Calculated properties

LDA predicts that tetragonal HfSnSe (space group P4/nmm) (remark: doubtful) has a density of states within about 0.2 eV of the Fermi level of 0.265 states/eV per atom.
r²SCAN gives orthorhombic Hf4AuZn (space group Cmmm) a density of states within about 0.2 eV of the Fermi level of 0.483 states/eV per atom.
PBEsol+SOC gives tetragonal LuRh2PtB (space group P4/mmm) a density of states within about 0.2 eV of the Fermi level of 0.056 states/eV per atom.
PBE0 predicts that Mg2Zn3O5 (space group R3m) has a computed smallest direct gap of 3.779 eV. Experimentally, Zn0.6Mg0.4O (alloy, wurtzite, P63mc) has an optical gap of 4.35 eV (film, 298 K, approximate, excitonic absorption edge, barrier layers, optical transmittance).
PBEsol predicts that tetragonal Y4MgAg (space group P4/mmm) (remark: without LO-TO splitting) has a highest zone-center phonon frequency of 219 cm-1.
rVV10 predicts that trigonal MoPtS3Te (space group P3m1) (remark: without LO-TO splitting) has a highest zone-center phonon frequency of 324 cm-1.
HSE06 predicts that L10 MgIn has a lowest optical phonon at the zone centre (negative if imaginary) of 136.2 cm⁻¹.
GFN1-xTB (tight binding) predicts that trigonal TiPt2SSe5 (space group P3m1) (remark: doubtful: it relaxed to a cell whose proportions differ from the given one's by over 8%) has a volume of 18.3 Å³/atom.